## Pd₈AgGe₂ (space group Immm)
r²SCAN results
permittivity at 633 nm (ε1): -10
permittivity at 633 nm (ε2): 20

## Ag₄Se₂S (space group C2/m)
r²SCAN results
permittivity at 633 nm (ε1): 9.7
permittivity at 633 nm (ε2): 6.3

## Y₅Zn₂Sb (space group I4/mcm)
r²SCAN results
permittivity at 633 nm (ε1): -2.6
permittivity at 633 nm (ε2): 12

## TaNbNi (space group Ima2)
r²SCAN results
permittivity at 633 nm (ε1): -4.2
permittivity at 633 nm (ε2): 27

## SrPdSn₄ (space group Cmcm)
r²SCAN results
permittivity at 633 nm (ε1): -16
permittivity at 633 nm (ε2): 21

## Sc₂AgGa₉ (space group P4/mmm)
r²SCAN results
permittivity at 633 nm (ε1): -26
permittivity at 633 nm (ε2): 36

## Ni₄RhAl₅ (space group P4/mmm)
r²SCAN results
permittivity at 633 nm (ε1): -1.5
permittivity at 633 nm (ε2): 7.4

## Sc₂Ru₃Ga (space group R3̄m)
r²SCAN results
permittivity at 633 nm (ε1): -7.1
permittivity at 633 nm (ε2): 26